Computed values

We ran rev-vdW-DF2 on the reaction H2* → 2 H* on Ru(0001) precovered with 1.9 PhEt per nm² (1.59 nm² cell, PhEt: ethylbenzene) (remark: this method missed its lab check on clean surfaces' barriers; the clean surface's cell may differ in width) and found that its change in transition-state energy from the clean surface, with both energies relative to the gas is 0.15 eV.
When the reaction Co(CO)2* → Co(CO)* + CO* on Co/Si-terminated CoSi(100) precovered with 8.5 SiCl per nm² (1.17 nm² cell) is calculated with r²SCAN+rVV10//rev-vdW-DF2 (remark: the same calculation in rev-vdW-DF2 missed its lab check on clean surfaces' barriers; the layer rearranges into a higher form than its reference, and a lower one may exist; the search may have missed a lower arrangement of the layer; only an estimate, as no saddle converged; the slab's lower magnetic state isn't used; the clean surface's value is doubtful), the change in transition-state energy from the clean surface, with both energies relative to the gas is 1.36 eV.
When the reaction RhCp(CO)2* → Rh(CO)2* + (Cp)* on Rh(111) precovered with 3.8 NH per nm² (1.57 nm² cell) is calculated with optB88-vdW//rev-vdW-DF2 (remark: the same calculation in rev-vdW-DF2 missed its lab check on clean surfaces' barriers; DFT didn't follow the whole path; the clean surface's value is doubtful; it binds differently on the clean surface), the change in transition-state energy from the clean surface, with both energies relative to the gas is 0.39 eV.
When the reaction C2H2* → 2 CH* on Ir(111) precovered with 15.5 Zn per nm² (1.03 nm² cell) is calculated with rev-vdW-DF2 (remark: this method missed its lab check on clean surfaces' barriers; the saddle has no imaginary mode on a rigid slab; the clean surface's value is doubtful), the change in transition-state energy from the clean surface, with both energies relative to the gas is 3.87 eV.
When the reaction MoH2Cp2* + H* → MoHCp2* + H2* on Mo(110) precovered with 11.4 H per nm² (1.75 nm² cell) is calculated with r²SCAN+rVV10//rev-vdW-DF2 (remark: the same calculation in rev-vdW-DF2 missed its lab check on clean surfaces' barriers; the barrier may be far too high, as the path may not begin at the reactant's lowest pose; the clean surface's value is doubtful; the clean surface's cell may differ in width), the change in transition-state energy from the clean surface, with both energies relative to the gas is 1.08 eV.
We ran RPBE//rev-vdW-DF2 on the reaction AlH3(N(CH3)3)* → AlH2(N(CH3)3)* + H* on Al-terminated θ-CuAl2(001) precovered with 2.2 acac per nm² (1.83 nm² cell, acac: acetylacetonate) (remark: the layer has a lower arrangement that the search missed; the barrier may be too high, as the path starts above the reactants' lowest state; the layer rearranges into a higher form than its reference, and a lower one may exist; the clean surface's cell may differ in width) and found that its change in transition-state energy from the clean surface, with both energies relative to the gas is 1.51 eV.
When Cl loss from SiH3Cl* to give SiH3* and Cl* on the Si-terminated (111) facet of C54-type TiSi2 already carrying 8.8 Si adatoms per nm² (1.36 nm² cell) is calculated with optB88-vdW//rev-vdW-DF2 (remark: the same calculation in rev-vdW-DF2 missed its lab check on clean surfaces' barriers; the clean surface's value is doubtful), the change in transition-state energy from the clean surface, with both energies relative to the gas is 0.27 eV.
We ran RPBE//rev-vdW-DF2 on the reaction Al(CH3)3* → Al(CH3)2* + CH3* on Al/Ni-terminated NiAl(110) precovered with 0.6 iPr-amd per nm² (1.64 nm² cell, iPr-amd: N,N'-diisopropylacetamidinate) (remark: the clean surface's cell may differ in width) and found that its change in transition-state energy from the clean surface, with both energies relative to the gas is 0.17 eV.
We ran RPBE//rev-vdW-DF2 on the reaction Si2Cl6* → 2 SiCl3* on Si-terminated NbSi2(10-12) precovered with 3.9 CH3O per nm² (1.53 nm² cell) (remark: the surface itself rearranges; the layer rearranges into a higher form than its reference, and a lower one may exist; the clean surface's value is doubtful; only an estimate, as no saddle converged; it binds differently on the clean surface) and found that its change in transition-state energy from the clean surface, with both energies relative to the gas is 1.55 eV.
When the reaction Si3H8* → SiH3SiHSiH3* + H* on Si-terminated tetragonal MoSi2(112) precovered with 16.9 Si per nm² (1.24 nm² cell) is calculated with optB88-vdW//rev-vdW-DF2 (remark: the same calculation in rev-vdW-DF2 missed its lab check on clean surfaces' barriers; the layer has a lower arrangement that the search missed; the surface itself rearranges; counts from the reactant's rearranged layer; it binds differently on the clean surface), the change in transition-state energy from the clean surface, with both energies relative to the gas is -0.14 eV.